Crystal	System	Method	Remark	Result
decomposition of surface-bound MoO<sub>2</sub>Cl to surface-bound MoO<sub>2</sub> and chlorine adatom on Mo(111)	-	harmonic transition-state theory on RPBE//rev-vdW-DF2	-	log10 k<sub>f</sub>(200 °C) in s⁻¹ 11.1; log10 k<sub>f</sub>(300 °C) in s⁻¹ 11.4; log10 k<sub>f</sub>(400 °C) in s⁻¹ 11.7; log10 of the reverse rate constant in s⁻¹ at 300 °C, per site at unit coverages 10.6
a free-standing (100) film of 6 cation layers cut from non-polar orthorhombic (Pbcn) HfO2	indexed on a 4.9 × 5.7 × 5.2 Å cell, with 1 HF taken up on each face per 30 Å² cell	r²SCAN+rVV10	not checked against measurements	mean QTAIM charge of the cations in cation plane 1 from the surface (top and bottom averaged) 2.63 e; mean QTAIM charge of the cations in cation plane 2 from the surface (top and bottom averaged) 2.66 e; mean QTAIM charge of the cations in cation plane 3 from the surface (top and bottom averaged) 2.67 e
InGaZnO<sub>4</sub> (amorphous, quench rate = 270 K/ps)	O atom (bonded to 1 Ga and 2 Zn at 1.81 to 2.02 Å), defect-free quenched configuration #5	LAK on r²SCAN geometries	such values missed their lab check; a learned potential made the glass	¹⁷O quadrupolar coupling constant C_Q 4.03 MHz
(101)-oriented α-cristobalite SiO<sub>2</sub> with a single-silanol surface concentration of 4.9 × 10¹⁴ cm⁻²	Hf atom (in C7H12HfNS; bonded to N, 5 C and S, and to O of the surface) of the adsorbed product of the step O-Hf(C5H5)(NMe2)2* + H2S → O-Hf(C5H5)(NMe2)(SH)* + HNMe2 (earlier: HfCp(NMe2)3 binds at O-H and loses NMe2 as HNMe2), adsorbate coverage of 0.61 per nm²	r²SCAN on r²SCAN+rVV10 geometries	the product may have lower forms	ground-state partial charge on Hf from Bader analysis 2.29 e; q<sub>Bader</sub>(Hf) with the core hole (hole charge included) 2.25 e; Bader electrons gained by the adsorbate upon core-hole creation (overestimates the charge transfer) 0.20